[r2SCAN+U] Li8Mn3GeO9 [P31m]: E_f = -2.03 eV per atom
[r²SCAN] TaRh3Ge3 [Pnma]: E_f = -0.43 eV per atom
[r²SCAN] Sc6Os7Al16 [Fm-3m]: E_f = -0.66 eV per atom
[r²SCAN] Ca2YP [Pnma]: E_f = -0.76 eV per atom
[r²SCAN] Ti2MnIn [Fm-3m]: E_f = -0.07 eV per atom
[r2SCAN+rVV10] Bi2CrSbS6 [P21/m]: E_f = -0.55 eV per atom
[HSE] MnF2 [Fd-3m]: E_f = -2.78 eV per atom [experimental value: MnF2 (P42/mnm): formation enthalpy -190 kcal/mol (298 K)]
[r2SCAN+rVV10] SiSb4 [P-3m1]: E_f = 0.08 eV per atom
[r²SCAN] Na2BaSiO4 [I-42m]: E_f = -2.68 eV per atom
[r²SCAN] Cu4ZrTi2O8 [P2/m]: E_f = -2.19 eV per atom
[r²SCAN] Ba2PtSiO6 [P2_1]: E_f = -2.37 eV per atom
[r2SCAN+rVV10] MgGe2Bi2 [I4/mmm]: E_f = 0.20 eV per atom
[r²SCAN] BaSnSb2S6 [C2/c]: E_f = -0.72 eV per atom
[r2SCAN+rVV10] Ba2ZnSb2 [Ibam]: E_f = -1.07 eV per atom
[r2SCAN+rVV10] Li2BeGeO4 [I-4]: E_f = -2.39 eV per atom
[r2SCAN+rVV10] Ni2ZnAs2 [P6_3mc]: E_f = -0.25 eV per atom